DFT results

We ran PW6B95-D3(BJ)//ωB97X-D3(BJ) on the gas-phase reaction TaBr₃F₂ + HF → TaBr₂F₃ + HBr (remark: the same calculation in ωB97M-V missed its lab check on activation energies) and found that its activation enthalpy at 298 K (from separated reactants, singlet path) is -3.2 kJ/mol.